At the r²SCAN with spin–orbit coupling level, holes in AuGeP (space group C2) (remark: The undoped crystal's own electrons and holes change the coefficient by 10 μV/K or more up to 10¹⁸ per cm³ at 600 K and up to 10¹⁹ at 900 K, and the second set's often at heavier doping and lower temperature too. Those values hang on the gap, and on giving electrons and holes the same relaxation time. r2SCAN usually makes a gap too narrow. HSE06 gives these bands a gap of 0.57 eV) shows a thermopower S with 1e+18 carriers/cm³ at 600 K of 303 μV K⁻¹, a thermopower S with 1e+19 carriers/cm³ at 600 K of 388 μV K⁻¹, a thermopower S with 1e+20 carriers/cm³ at 600 K of 216 μV K⁻¹ and a thermopower S with 1e+21 carriers/cm³ at 600 K of 86 μV K⁻¹.